Relaxed structures from a DFT study of Hf on Al's site next to interstitial H in Al2O3 (C2/m)

They can include metastable forms, forms that only their symmetry keeps from distorting, and reference structures, such as a clean host or a free molecule. Many lattices were held, and may come from another functional. Learned potentials proposed many of the starting structures, and made any amorphous part.

A supercell with the defect (39 Al, 1 H, 1 Hf and 60 O atoms), relaxed in r2SCAN:
101
Lattice="4.5511 -7.275 5.4425 -4.5511 -7.275 -5.4425 2.7066 0 -10.9108" pbc="T T T"
Al -1.155 -7.286 -14.742
O -0.775 -7.254 -13.033
Al -1.099 -8.689 -11.902
Al -1.098 -5.798 -11.885
O 0.724 -11.692 -11.269
O 0.724 -8.674 -11.268
O 0.761 -5.799 -11.274
O 0.777 -2.908 -11.251
O -1.247 -7.24 -10.544
Al 0.637 -7.144 -9.957
Al 0.614 -4.333 -9.893
O 2.484 -13.103 -9.606
Hf 0.502 -10.183 -9.609
O 2.485 -7.263 -9.606
O 2.457 -4.353 -9.572
O 2.457 -1.463 -9.572
O 2.548 -10.183 -9.515
Al 3.452 -11.677 -9.276
Al 3.451 -8.689 -9.276
Al -2.533 -7.254 -9.296
Al 3.397 -5.805 -9.299
Al 3.393 -2.908 -9.267
O 0.313 -5.753 -8.775
O 0.299 -2.908 -8.758
O 0.313 -11.98 -8.726
O 0.312 -8.387 -8.726
H -0.167 -10.184 -7.76
O 3.849 -11.649 -7.576
O 3.849 -8.718 -7.576
O -2.148 -7.281 -7.587
O 3.776 -5.837 -7.59
O 3.773 -2.908 -7.547
Al 0.7 -5.853 -7.069
Al 0.703 -2.908 -7.058
Al 0.666 -11.572 -7.029
Al 0.666 -8.795 -7.03
O 1.624 -4.38 -6.769
O 1.625 -1.437 -6.769
O 1.627 -13.054 -6.741
O 1.755 -10.183 -6.737
O 1.627 -7.313 -6.741
Al -2.441 -5.824 -6.463
Al 3.452 -4.402 -6.46
Al 3.532 -10.183 -6.439
Al -2.471 -8.723 -6.433
Al 3.452 -7.293 -6.443
O -0.629 -11.632 -5.789
O -0.63 -8.734 -5.79
O 5.312 -7.292 -5.831
O -0.611 -5.835 -5.836
O -0.6 -2.908 -5.825
O 3.338 -11.633 -5.076
O 3.338 -8.734 -5.076
O -2.595 -7.281 -5.094
O 3.304 -5.852 -5.102
O 3.181 -2.909 -5.052
Al 5.166 -8.758 -4.45
Al -0.767 -7.288 -4.463
Al 5.187 -5.948 -4.515
Al -0.775 -4.382 -4.482
Al -0.782 -10.184 -4.442
O 1.069 -13.078 -4.121
O 1.068 -10.183 -4.13
O 1.069 -7.288 -4.122
O 1.04 -4.41 -4.149
O 1.04 -1.406 -4.149
Al 2.024 -11.631 -3.854
Al 2.023 -8.735 -3.854
Al 2.018 -5.837 -3.853
Al 1.85 -2.908 -3.832
O -1.102 -11.634 -3.304
O -1.102 -8.733 -3.304
O 4.864 -7.339 -3.332
O -1.105 -5.83 -3.336
O -1.053 -2.908 -3.333
O 2.415 -11.634 -2.145
O 2.415 -8.732 -2.145
O 2.404 -5.81 -2.145
O 2.254 -2.908 -2.139
Al -0.683 -11.64 -1.601
Al -0.683 -8.727 -1.601
Al 5.251 -7.239 -1.627
Al -0.68 -5.825 -1.635
Al -0.661 -2.909 -1.617
O 0.263 -13.092 -1.335
O 0.25 -10.183 -1.292
O 0.263 -7.274 -1.336
O 0.243 -4.379 -1.317
O 0.243 -1.438 -1.317
Al 2.111 -10.183 -1.015
Al 2.109 -7.266 -1.021
Al 2.08 -4.368 -0.991
O 3.94 -7.256 -0.393
O 1.972 -11.641 0.341
O 1.972 -8.725 0.341
O 1.956 -5.811 0.348
O 1.944 -2.909 0.37
Al 3.776 -8.709 0.96
Al 3.785 -5.804 0.979
O 3.447 -7.262 2.106
Al 3.871 -7.267 3.807

A supercell with the defect (39 Al, 1 H, 1 Hf and 60 O atoms), relaxed in HSE06:
101
Lattice="4.5511 -7.275 5.4425 -4.5511 -7.275 -5.4425 2.7066 0 -10.9108" pbc="T T T"
Al -1.155 -7.287 -14.742
O -0.778 -7.255 -13.032
Al -1.1 -8.688 -11.903
Al -1.1 -5.799 -11.885
O 0.724 -11.689 -11.272
O 0.724 -8.677 -11.272
O 0.76 -5.801 -11.275
O 0.776 -2.908 -11.253
O -1.247 -7.24 -10.543
Al 0.639 -7.143 -9.956
Al 0.615 -4.333 -9.892
O 2.488 -13.104 -9.608
Hf 0.503 -10.183 -9.615
O 2.489 -7.262 -9.607
O 2.459 -4.353 -9.572
O 2.459 -1.463 -9.572
O 2.549 -10.183 -9.513
Al 3.451 -11.677 -9.274
Al 3.451 -8.69 -9.274
Al -2.534 -7.254 -9.296
Al 3.396 -5.805 -9.299
Al 3.391 -2.908 -9.266
O 0.318 -5.753 -8.775
O 0.303 -2.908 -8.758
O 0.323 -11.975 -8.73
O 0.323 -8.391 -8.731
H -0.179 -10.183 -7.768
O 3.847 -11.649 -7.574
O 3.847 -8.717 -7.574
O -2.152 -7.281 -7.587
O 3.773 -5.836 -7.589
O 3.768 -2.908 -7.545
Al 0.702 -5.853 -7.069
Al 0.706 -2.908 -7.057
Al 0.668 -11.573 -7.03
Al 0.667 -8.793 -7.031
O 1.624 -4.38 -6.767
O 1.624 -1.437 -6.767
O 1.626 -13.055 -6.74
O 1.752 -10.183 -6.739
O 1.626 -7.311 -6.74
Al -2.442 -5.824 -6.464
Al 3.451 -4.403 -6.461
Al 3.529 -10.183 -6.439
Al -2.472 -8.723 -6.433
Al 3.451 -7.293 -6.442
O -0.629 -11.633 -5.792
O -0.63 -8.734 -5.792
O 5.312 -7.29 -5.832
O -0.612 -5.835 -5.838
O -0.601 -2.908 -5.827
O 3.338 -11.634 -5.073
O 3.338 -8.733 -5.073
O -2.594 -7.281 -5.093
O 3.304 -5.851 -5.1
O 3.183 -2.909 -5.045
Al -0.767 -7.288 -4.463
Al 5.19 -5.949 -4.514
Al -0.775 -4.382 -4.482
Al -0.781 -10.183 -4.443
Al 5.166 -8.759 -4.449
O 1.07 -13.079 -4.122
O 1.068 -10.183 -4.131
O 1.07 -7.288 -4.122
O 1.04 -4.41 -4.149
O 1.04 -1.407 -4.149
Al 2.021 -11.631 -3.854
Al 2.021 -8.736 -3.854
Al 2.016 -5.837 -3.853
Al 1.847 -2.909 -3.829
O -1.099 -11.634 -3.305
O -1.099 -8.733 -3.306
O 4.869 -7.339 -3.332
O -1.102 -5.83 -3.337
O -1.048 -2.908 -3.333
O 2.41 -11.634 -2.144
O 2.409 -8.732 -2.144
O 2.4 -5.81 -2.144
O 2.249 -2.908 -2.136
Al -0.681 -11.64 -1.603
Al -0.681 -8.727 -1.603
Al 5.253 -7.239 -1.627
Al -0.68 -5.825 -1.636
Al -0.659 -2.908 -1.616
O 0.261 -13.092 -1.335
O 0.248 -10.183 -1.292
O 0.261 -7.274 -1.335
O 0.241 -4.379 -1.316
O 0.241 -1.437 -1.316
Al 2.11 -10.183 -1.015
Al 2.109 -7.266 -1.021
Al 2.079 -4.368 -0.99
O 3.939 -7.256 -0.396
O 1.973 -11.641 0.344
O 1.973 -8.725 0.344
O 1.957 -5.81 0.349
O 1.945 -2.909 0.374
Al 3.777 -8.709 0.961
Al 3.785 -5.804 0.979
O 3.45 -7.261 2.106
Al 3.872 -7.266 3.807

A supercell with the defect (39 Al, 1 H, 1 Hf and 60 O atoms), relaxed in PBEsol:
101
Lattice="4.5511 -7.275 5.4425 -4.5511 -7.275 -5.4425 2.7066 0 -10.9108" pbc="T T T"
Al -1.147 -7.286 -14.737
O -0.751 -7.255 -13.026
Al -1.094 -8.691 -11.894
Al -1.093 -5.798 -11.885
O 0.727 -11.689 -11.251
O 0.728 -8.677 -11.25
O 0.764 -5.794 -11.267
O 0.784 -2.908 -11.244
O -1.245 -7.239 -10.549
Al 0.638 -7.146 -9.957
Al 0.617 -4.334 -9.894
O 2.481 -13.103 -9.6
Hf 0.499 -10.183 -9.597
O 2.482 -7.263 -9.599
O 2.457 -4.353 -9.566
O 2.458 -1.464 -9.566
O 2.542 -10.184 -9.516
Al 3.457 -11.677 -9.274
Al 3.457 -8.69 -9.274
Al -2.528 -7.252 -9.295
Al 3.405 -5.805 -9.293
Al 3.403 -2.909 -9.261
O 0.296 -5.752 -8.777
O 0.281 -2.908 -8.762
O 0.292 -11.982 -8.721
O 0.292 -8.384 -8.721
H -0.195 -10.184 -7.752
O 3.873 -11.647 -7.574
O 3.872 -8.72 -7.574
O -2.134 -7.281 -7.585
O 3.8 -5.836 -7.583
O 3.797 -2.908 -7.539
Al 0.698 -5.854 -7.071
Al 0.702 -2.908 -7.061
Al 0.667 -11.573 -7.025
Al 0.666 -8.794 -7.026
O 1.63 -4.38 -6.771
O 1.63 -1.437 -6.771
O 1.634 -13.054 -6.743
O 1.762 -10.184 -6.744
O 1.634 -7.313 -6.742
Al -2.443 -5.824 -6.465
Al 3.457 -4.399 -6.452
Al 3.54 -10.184 -6.438
Al -2.47 -8.723 -6.435
Al 3.458 -7.294 -6.442
O -0.629 -11.633 -5.783
O -0.63 -8.734 -5.784
O 5.315 -7.297 -5.825
O -0.611 -5.835 -5.831
O -0.599 -2.908 -5.821
O 3.338 -11.632 -5.085
O 3.338 -8.735 -5.085
O -2.597 -7.278 -5.103
O 3.305 -5.852 -5.107
O 3.184 -2.909 -5.059
Al 5.168 -8.758 -4.452
Al -0.771 -7.286 -4.465
Al 5.188 -5.946 -4.515
Al -0.778 -4.381 -4.488
Al -0.786 -10.183 -4.443
O 1.036 -4.414 -4.151
O 1.036 -1.402 -4.151
O 1.064 -13.078 -4.12
O 1.062 -10.183 -4.131
O 1.063 -7.289 -4.12
Al 2.027 -11.63 -3.855
Al 2.028 -8.736 -3.855
Al 2.023 -5.839 -3.852
Al 1.848 -2.909 -3.836
O -1.126 -11.635 -3.307
O -1.126 -8.732 -3.307
O 4.848 -7.34 -3.334
O -1.127 -5.828 -3.342
O -1.068 -2.908 -3.34
O 2.431 -11.634 -2.145
O 2.431 -8.731 -2.145
O 2.418 -5.811 -2.143
O 2.263 -2.908 -2.141
Al -0.693 -11.638 -1.602
Al -0.693 -8.728 -1.602
Al 5.25 -7.237 -1.629
Al -0.687 -5.824 -1.641
Al -0.663 -2.908 -1.622
O 0.262 -13.091 -1.338
O 0.251 -10.183 -1.298
O 0.262 -7.275 -1.339
O 0.245 -4.38 -1.321
O 0.245 -1.437 -1.321
Al 2.11 -10.183 -1.019
Al 2.108 -7.267 -1.022
Al 2.081 -4.369 -0.992
O 3.941 -7.256 -0.389
O 1.968 -11.639 0.329
O 1.968 -8.727 0.329
O 1.953 -5.813 0.339
O 1.942 -2.909 0.36
Al 3.773 -8.71 0.955
Al 3.781 -5.805 0.977
O 3.424 -7.263 2.1
Al 3.865 -7.266 3.801

A supercell with the defect (39 Al, 1 H, 1 Hf and 60 O atoms), relaxed in RPBE:
101
Lattice="4.5511 -7.275 5.4425 -4.5511 -7.275 -5.4425 2.7066 0 -10.9108" pbc="T T T"
Al -1.148 -7.286 -14.738
O -0.737 -7.255 -13.032
Al -1.09 -8.691 -11.9
Al -1.088 -5.798 -11.889
O 0.731 -11.69 -11.25
O 0.77 -5.795 -11.265
O 0.732 -8.675 -11.25
O 0.789 -2.908 -11.241
O -1.251 -7.239 -10.552
Al 0.633 -7.145 -9.952
Al 0.613 -4.333 -9.887
O 2.477 -13.101 -9.593
Hf 0.493 -10.183 -9.588
O 2.478 -7.265 -9.592
O 2.455 -4.354 -9.561
O 2.455 -1.464 -9.561
O 2.544 -10.184 -9.513
Al 3.46 -11.677 -9.273
Al 3.459 -8.69 -9.273
Al -2.528 -7.252 -9.295
Al 3.404 -5.806 -9.294
Al 3.404 -2.909 -9.262
O 0.28 -5.751 -8.771
O 0.265 -2.908 -8.755
O 0.268 -11.988 -8.712
O 0.268 -8.378 -8.712
H -0.173 -10.183 -7.735
O 3.89 -11.647 -7.578
O 3.89 -8.72 -7.578
O -2.122 -7.28 -7.59
O 3.815 -5.837 -7.589
O 3.812 -2.908 -7.544
Al 0.699 -5.856 -7.071
Al 0.702 -2.908 -7.061
Al 0.668 -11.571 -7.023
Al 0.668 -8.796 -7.023
O 1.633 -4.38 -6.776
O 1.633 -1.436 -6.777
O 1.638 -13.053 -6.747
O 1.771 -10.183 -6.748
O 1.638 -7.314 -6.747
Al -2.439 -5.824 -6.47
Al 3.46 -4.4 -6.458
Al 3.548 -10.184 -6.442
Al -2.466 -8.723 -6.441
Al 3.463 -7.294 -6.447
O -0.625 -11.633 -5.782
O -0.626 -8.734 -5.783
O 5.321 -7.296 -5.822
O -0.606 -5.836 -5.831
O -0.594 -2.908 -5.82
O 3.335 -11.632 -5.085
O 3.335 -8.734 -5.085
O -2.603 -7.278 -5.105
O 3.3 -5.853 -5.109
O 3.176 -2.909 -5.062
Al -0.776 -7.287 -4.461
Al 5.183 -5.946 -4.51
Al -0.783 -4.382 -4.484
Al -0.791 -10.183 -4.438
Al 5.164 -8.758 -4.445
O 1.061 -13.077 -4.116
O 1.059 -10.183 -4.127
O 1.061 -7.29 -4.116
O 1.032 -4.416 -4.147
O 1.032 -1.401 -4.147
Al 2.028 -11.63 -3.856
Al 2.028 -8.736 -3.856
Al 2.023 -5.84 -3.853
Al 1.844 -2.908 -3.839
O -1.142 -11.634 -3.302
O -1.141 -8.732 -3.302
O 4.832 -7.341 -3.328
O -1.141 -5.829 -3.338
O -1.084 -2.908 -3.336
O 2.446 -11.634 -2.151
O 2.445 -8.732 -2.151
O 2.281 -2.908 -2.151
O 2.43 -5.812 -2.148
Al -0.693 -11.638 -1.602
Al -0.693 -8.728 -1.602
Al 5.25 -7.236 -1.629
Al -0.686 -5.825 -1.641
Al -0.665 -2.908 -1.623
O 0.264 -13.09 -1.343
O 0.253 -10.183 -1.303
O 0.264 -7.275 -1.344
O 0.248 -4.379 -1.328
O 0.247 -1.438 -1.328
Al 2.114 -10.183 -1.025
Al 2.112 -7.267 -1.028
Al 2.085 -4.369 -0.999
O 3.945 -7.255 -0.388
O 1.963 -11.64 0.327
O 1.964 -8.726 0.327
O 1.948 -5.813 0.337
O 1.937 -2.909 0.356
Al 3.768 -8.709 0.958
Al 3.776 -5.805 0.982
O 3.41 -7.263 2.105
Al 3.865 -7.266 3.801
